Q: What does r²SCAN ΔSCF on r²SCAN+rVV10 geometries give for a Br atom (in Br2HHfO; bonded to Hf; one of 2 alike) of the adsorbed product of the step O-HfBr3* + H2O → O-HfBr2(OH)* + HBr (earlier: HfBr4 binds at O-H and loses Br as HBr) on hydroxylated α-cristobalite SiO2(101) (single silanols, 4.9 OH/nm²) (coverage 0.61 × 10¹⁴ cm⁻²) (remark: its lab check passed, but had no case like this; the product may have lower forms)?
A: The EB(Br 3d5/2) (adsorbate-free surface E_vac = 0, calibrated to one experimental line) is 74.49 eV.

Q: What does r²SCAN+rVV10 on rev-vdW-DF2 geometries give for an ordered monolayer of the carboxylic acid C12H24O2 (R-COOH → RCOO* + H*, R = undecyl, H* on a surface anion) on clean monoclinic HfO2(001) (molecules packed at 3.79 per nm², 1 to a cell) (remark: not checked against measurements; includes a rearrangement of the surface)?
A: The grafting energy per molecule from the vapour onto the ungrafted surface (favourable when negative) is -3.55 eV.

Task: estimate the DFT-r2SCAN result for the point defect P_O in cubic MgO (space group Fm-3m, No. 225) (energetically preferred configuration in each charge state) (remark: not checked against measurements).
Answer: donor level (0/+) above Ev 1.50 eV, dε(+1/0)/dP, referenced to the VBM 10 meV/GPa and pressure coefficient of EC − ε(+1/0) 51 meV/GPa

Task: estimate the ωB97M-V without VV10//ωB97X-D3(BJ) result for gaseous Ni(CO)2(NCMe) (name: (acetonitrile)dicarbonylnickel) (remark: not checked against measurements).
Answer: isotropic static electronic polarizability 14.2 Å³

Task: estimate the DFT-r2SCAN result for a complex of hydrogen with a Ge dangling bond (back-bonded to 2 Ge + 1 O) in the near-interface region of HfO2 on Ge(001) (interface 2 (lower Ge(001) face in contact with HfO2), 0.3 Å into the Ge) (remark: one site in one model; a lower structure may be missing; not checked against measurements).
Answer: passivation reaction energy ΔEr (products minus reactants, H2 molecules as the atom reservoir, EF at mid-gap of Ge) -0.43 eV

Task: estimate the ωB97M-V//ωB97X-D3(BJ) result for gaseous ZrF4(thf) (name: tetrafluoro(tetrahydrofuran)zirconium) (remark: not checked against measurements; the ion is at best metastable).
Answer: anion vertical electron detachment energy (VEDE) 1.00 eV

Task: estimate the transition-state theory on r²SCAN+rVV10 (no better than guessing on published processes) result for the initial uptake of methoxo(methyl)bis(methylcyclopentadienyl)hafnium after the inhibitor bis(dimethylamino)dimethylsilane (100 Pa; a layer with a one-molecule gap in each cell wherever it stays) on bare Cu(111) surface relative to amorphous SiO2 with 4.1 OH nm⁻² (precursor supplied at 10 Pa) (remark: this method missed its lab check on sticking probabilities; first steps on ideal surfaces, not a film's selectivity; one patch of a glass that a learned potential made; the limits are for a further step that takes 1 s or no time; the reference surface relaxed to a lower form; the slab has a lower form; this approach missed its lab check on selectivity; uptake on Cu(111) may be too high; uptake on SiO2 may be too high).
Answer: lower bound on the orders of magnitude by which uptake is faster on Cu(111) than on SiO2 at 150 °C 1.0, lower bound on the orders of magnitude by which uptake is faster on Cu(111) than on SiO2 at 250 °C 0.6, lower bound on the orders of magnitude by which uptake is faster on Cu(111) than on SiO2 at 350 °C 0.6, upper limit of the common logarithm of the uptake rate on Cu(111) divided by that on SiO2, 150 °C 6.2, upper limit of the common logarithm of the uptake rate on Cu(111) divided by that on SiO2, 250 °C 5.6 and upper limit of the common logarithm of the uptake rate on Cu(111) divided by that on SiO2, 350 °C 4.8

Task: estimate the DFT-r2SCAN result for a Ga atom (bonded to 4 O; 3.59 Å from the defect) at interstitial H (charge -1; as a hydroxyl; nearest metals Zn at 2.5 Å, In at 2.8 Å, Ga at 2.9 Å, In at 2.9 Å and Ga at 3.5 Å) in low-density non-crystalline InGaZnO4 (mass density 4.75 g/cm³) (remark: such values missed their lab check; a learned potential made the glass; it may ionize in a larger cell; metals trap two of the electrons, and in HSE06 such forms are almost never as stable as charge +1; includes a lasting rearrangement of the glass).
Answer: NQCC C_Q for Ga-71 12.7 MHz and quadrupolar asymmetry parameter ηQ 0.80

Q: What does LC-ωPBE-D3(BJ)/SMD//B3LYP-D4 give for acid hydrolysis of the Si–O bond in the SiO2 cluster model Si(OH)2F-OSiH3 by aqueous H3O⁺ (2 additional explicit waters, etchant concentration 1 mol/L, associative mechanism, alternative to the lowest-energy path located) (remark: this method missed its lab check; the vibrations don't confirm a saddle; probably too high, as the hydronium must stay beside the bond)?
A: The activation free energy at 25 °C (largest rise from the reactants or any earlier minimum) is 81.1 kJ mol⁻¹.

Q: What does ωB97X-D3(BJ) give for the formation of Mo(HCOO)(OH)I2 from MoO2I2 and HCHO via gas-phase addition?
A: The ΔSTS (298 K, 1 bar, singlet, step 1 of 2, vs. separated reactants) is -164.8 J/(mol K) and the zero-point energy contribution to the transition-state enthalpy relative to the separated reactants (singlet pathway, step 1 of 2) is 8.1 kJ mol⁻¹.

Q: What does r²SCAN+rVV10 give for the SnS-type phase of monolayer SnS (at +4% strain along the zigzag axis with the other axis held, uniform polarization reversal at fixed lattice, s is the path length over all atoms) (remark: not checked against measurements)?
A: The armchair-direction polar displacement of the metals at reaction coordinate s = 0.12 Å is 0.38 Å, the armchair-direction polar displacement of the metals at reaction coordinate s = 0.23 Å is 0.30 Å, the armchair-direction polar displacement of the metals at reaction coordinate s = 0.37 Å is 0.21 Å, the armchair-direction polar displacement of the metals at reaction coordinate s = 0.48 Å is 0.12 Å and the armchair-direction polar displacement of the metals at reaction coordinate s = 0.62 Å is 0.00 Å.

Task: estimate the scalar-relativistic CCSD(T) result for a single gas-phase pair of neutral S and Ba atoms (lowest-energy state found, with respect to the isolated atoms) (remark: not checked against measurements).
Answer: interaction energy at a separation of 1.5 Å 22.91 eV, interaction energy at a separation of 1.6 Å 14.61 eV, interaction energy at a separation of 1.8 Å 4.625 eV, interaction energy at a separation of 2 Å -0.447 eV and interaction energy at a separation of 2.2 Å -2.864 eV

Task: estimate the r²SCAN-D4//ωB97X-D3(BJ) result for the gas-phase dissociative ionization e⁻ + HfMe4 → HfMe3⁺ + CH3 + 2 e⁻ (remark: not checked against measurements).
Answer: thermodynamic threshold energy at 0 K 9.50 eV

Task: estimate the rev-vdW-DF2 result for CHNH* → CH* + NH* on Si-terminated RhSi(011) (MnP-type, b < a < c).
Answer: transition-state C–N bond length for the bond being broken 2.52 Å, modulus of the imaginary harmonic frequency of the transition structure on a rigid slab 189 1/cm, q_ads(TS), net Bader charge -1.82 e and zero-point energy correction to the forward activation energy -0.11 eV

Task: estimate the DFT-r2SCAN result for an added Al atom in a-TiB2 (relaxed from the largest voids, site-averaged) (remark: not checked against measurements; a learned potential made the glass; the glass settled further at some sites).
Answer: formation energy in the Al-rich limit (bulk Al reference) -0.09 eV

Q: What does r²SCAN on r²SCAN+rVV10 geometries give for a freestanding (110)-oriented monoclinic ZrO2 (P21/c) thin film with a thickness of 6 cation layers (unpassivated) (remark: not checked against measurements)?
A: The surface energy γ (mean of both faces) is 1.48 J/m^2, the E_rel (reference: bulk monoclinic P21/c) is 593.3 meV per cation and the unsigned vacuum potential jump ΔV_vac between opposite faces is 0.00 eV.

Q: What does ωB97M-V//ωB97X-D3(BJ) give for Cl⁻ production by DEA to gas-phase GeFCl3 with GeFCl2 as the neutral fragment (remark: not checked against measurements)?
A: The thermodynamic threshold energy at 0 K is 0.25 eV.

Q: What does DFT-PBEsol give for substitutional Nb (Rh site) at the 1/2⟨110⟩ dislocation of edge character in cubic Rh (space group Fm-3m, No. 225) (slip vector 1/2⟨110⟩ on (111), line sense along ⟨112⟩, one defect per 9.3 Å of dislocation length)?
A: The dNN(Nb) in the bulk is 2.68 Å and the Lowdin charge of Nb, bulk is 0.24 e.

Task: estimate the DFT-r2SCAN result for a Sc_Ga-V_N pair in hexagonal GaN (spin state with total moment 0 μB for defect charge +3 and 1 μB for defect charge +2, metastable form of the defect at charge +3) (remark: the pair isn't bound at some charges; one charge would lose its carrier to a band; such energies were too low in their lab check).
Answer: vertical emission energy for recombination of a conduction band electron with the defect in charge state +3 2.06 eV and vertical valence-band-to-defect transition energy, initial charge +3 0.31 eV

Task: estimate the r²SCAN+rVV10 result for Pt_Se point defect in suspended monolayer 1T-PtSe2 (remark: depends on the cell's size; not checked against measurements).
Answer: formation energy when neutral (from fcc Pt and solid Se) 2.00 eV, ΔEf, neutral charge state, Pt-rich conditions 1.47 eV and ΔEf, neutral charge state, Se-rich conditions 3.07 eV

Q: What does ωB97X-D3(BJ) give for the pre-reactive complex for the protonolysis reaction AlF3 + CH3OH → Al(CH3O)F2 + HF in the gas phase (multiplicity = 1)?
A: The d(H–F) for the bond formed by the reaction is 2.76 Å and the Mayer bond order of the H–F bond formed in the reaction is 0.00.

Task: estimate the PBEsol on r²SCAN+rVV10 geometries result for a freestanding AlN thin film with (10-10) orientation and 6 cation layers derived from the wurtzite structure (P63mc) (p(3×2) cell, clean slab) (remark: not checked against measurements).
Answer: surface energy γ (mean of both faces) 2.35 J/m^2, energy difference ΔE relative to the bulk P63mc wurtzite polymorph 377.6 meV per cation and unsigned vacuum potential jump ΔV_vac between opposite faces 0.00 eV

Q: What does DFT-PBEsol give for the Al adatom on Al2Lu(111) (C15 structure, Al termination) (bulk-terminated, minimum-surface-energy termination) (remark: the same calculation in r2SCAN missed its lab check on pure metals' adatoms)?
A: The migration barrier is 0.80 eV and the E_f + Em, stoichiometric, 300 °C is 1.71 eV.

Q: What does r²SCAN + Landauer transport give for substitutional Ti on Al sites at the Σ5 (310)[001] STGB in L1₂ Al3Sc (solute coverage 1.89 atoms/nm²) (remark: this method missed its lab check on pure metals' clean boundaries; what a magnetic solute adds depends strongly on the functional; the functionals differ on the solute's moment; may not be converged)?
A: The solute contribution to the specific grain boundary resistance is 0.080 fΩ m², the resistance-area product is 1.87 fΩ m², the mean electron reflectivity is 52.0 % and the Landauer conductance per unit area is 0.2777 ×10¹⁵ S/m².